## NiNbSi2 (Pmmm)
SCAN results
calculated band gap: 0.00 eV

## B5P3As2 (R3m), +2% biaxial strain in the (0001) plane
PBE0 results
calculated band gap: 2.48 eV

## In2SrAs2 (P63/mmc), -2.4% uniaxial strain along [11-20]
DFT-HSE06 results
calculated band gap: 0.37 eV

## Ti2LaPbO6 (R32), on the lattice of PbLaFe2O6
SCAN results
calculated band gap: 0.00 eV

## GaSc5N6 (C2/m), on the lattice of Sc5InN6
PBE0+D3(BJ)-ATM results
calculated band gap: 2.09 eV

## Sn3WS7Se, freestanding sheet
DFT-PBEsol results
calculated band gap: 0.00 eV

## Bi2Mg2Ba (P-3m1), +2.4% uniaxial strain along [0001]
DFT-PBEsol results
calculated band gap: 0.54 eV

## MoTa5N6 (Pmm2)
rev-vdW-DF2 results
calculated band gap: 0.00 eV

## ordered In0.5Ga1.5O3 (Cm), -2% uniaxial strain along [001]
DFT-PBE results
calculated band gap: 1.29 eV
experiment: In0.5Ga1.5O3 (alloy): band gap 4.55 eV (PLD film)

## defect chalcopyrite Ga2HgS4, +1% uniaxial strain along [001]
SCAN results
calculated band gap: 2.09 eV
experiment: unstrained Ga2HgS4 (I-4): band gap 2.84 eV (300 K, same data interpreted as direct gap, unpolarized, optical measurements)

## TlCsF3 (Fm-3m)
DFT-PBEsol results
calculated band gap: 1.65 eV

## CoCrSb4 (P2/m)
DFT-PBEsol results
calculated band gap: 0.00 eV